Simulation summary

rhombohedral RbAlC₂O₆ in R3̄, no. 148, cadmium atom occupying an aluminum lattice site, substituted fraction x = 1/4
functional: r2SCAN+rVV10
calculated width of the largest electronic gap close to E_F: 5.080 eV
calculated energy gap between occupied and unoccupied states: 0.000 eV

MgAg2TiSe4 in I-4, neutral Ag-on-Ti antisite, 32-atom cell
functional: hybrid DFT (HSE06)
calculated width of the largest electronic gap close to E_F: 1.477 eV
calculated energy gap between occupied and unoccupied states: 0.000 eV